{"formula": "ordered Sn₀.₅Si₀.₂₅Ge₀.₂₅", "sg": "P4̄m2", "xc": "GGA-PBE", "remark": "doubtful: it includes the strain energy of another functional's geometry", "E_mix (ref. SiGe₃ and Sn₃Si, both P4̄m2) [meV/atom]": 10.77}
{"formula": "ordered Sn₀.₆₂₅Si₀.₂₅Ge₀.₁₂₅", "sg": "I4̄2m", "xc": "GGA-PBE", "remark": "doubtful: it includes the strain energy of another functional's geometry", "E_mix (ref. SiGe₃ and Sn₃Si, both P4̄m2) [meV/atom]": 6.506}